Simulation summary

Q: What does r²SCAN+rVV10 give for monoclinic KBiSn2F8 [P2/m, no. 10]?
A: The mean Bader atomic volume of potassium is 18.4 Å3, the mean Bader atomic volume of bismuth is 16.6 Å3, the mean Bader atomic volume of tin is 20.8 Å3 and the mean Bader atomic volume of fluorine is 14.6 Å3.